Compound & Space group & Method & Result \\
\hline
molybdenum(III) metaphosphate & Cc, monoclinic & r2SCAN+U & Bader partial charge averaged over Mo sites 2.17 e; Bader partial charge averaged over P sites 3.90 e; Bader partial charge averaged over O sites -1.54 e \\
rubidium lithium mercury sulfide RbLiHgS2 & I-4m2, tetragonal & r2SCAN+rVV10 & Bader partial charge averaged over Rb sites 0.83 e; Bader partial charge averaged over Li sites 0.89 e; Bader partial charge averaged over Hg sites 0.36 e; Bader partial charge averaged over S sites -1.04 e \\
CuFeF6 & R-3 & r2SCAN+U & Bader partial charge averaged over Cu sites 1.80 e; Bader partial charge averaged over Fe sites 2.19 e; Bader partial charge averaged over F sites -0.67 e \\
intermetallic Sr4AgGa & C2/c, monoclinic & DFT (r2SCAN) & Bader partial charge averaged over Sr sites 1.11 e; Bader partial charge averaged over Ag sites -1.81 e; Bader partial charge averaged over Ga sites -2.62 e \\
Hf3C2N & Immm, orthorhombic & DFT (r2SCAN) & Bader partial charge averaged over Hf sites 2.09 e; Bader partial charge averaged over C sites -2.17 e; Bader partial charge averaged over N sites -1.92 e \\
cadmium platinum uranium oxide CdPtUO6 & P-31c, trigonal & DFT (r2SCAN) & Bader partial charge averaged over Cd sites 1.44 e; Bader partial charge averaged over Pt sites 1.60 e; Bader partial charge averaged over U sites 2.96 e; Bader partial charge averaged over O sites -1.00 e \\
VCrGe & Pnma & DFT (r2SCAN) & Bader partial charge averaged over V sites 0.73 e; Bader partial charge averaged over Cr sites 0.40 e; Bader partial charge averaged over Ge sites -1.13 e \\
intermetallic Ba2Au3ZnGa4 & P-4m2, tetragonal & DFT (r2SCAN) & Bader partial charge averaged over Ba sites 1.29 e; Bader partial charge averaged over Au sites -1.08 e; Bader partial charge averaged over Zn sites -0.10 e; Bader partial charge averaged over Ga sites 0.18 e \\
C3H5N9O3 & P21, monoclinic & r2SCAN+rVV10 & Bader partial charge averaged over C sites 0.99 e; Bader partial charge averaged over H sites 0.43 e; Bader partial charge averaged over O sites -0.72 e; Bader partial charge averaged over N sites -0.32 e \\
CsCuCm2S4 & Cmcm, orthorhombic & r2SCAN+rVV10 & Bader partial charge averaged over Cs sites 0.78 e; Bader partial charge averaged over Cu sites 0.47 e; ⟨q_Bader⟩(Cm) 1.83 e; Bader partial charge averaged over S sites -1.23 e \\
calcium bismuth manganese oxide CaBiMn2O6 & Pmn21, orthorhombic & r2SCAN+U & Bader partial charge averaged over Ca sites 1.61 e; Bader partial charge averaged over Bi sites 1.99 e; Bader partial charge averaged over Mn sites 1.90 e; Bader partial charge averaged over O sites -1.24 e \\
A15 V3Rh & - & DFT (r2SCAN) & Bader partial charge averaged over V sites 0.68 e; Bader partial charge averaged over Rh sites -2.03 e \\